Computed values

the Wannier-Mott model (on r2SCAN's masses and permittivity) predicts that BiRhO3 (Cmcm) (remark: by the Wannier-Mott model) has a calculated electron–hole binding energy counted in the optical gap E_opt of 0.10 eV.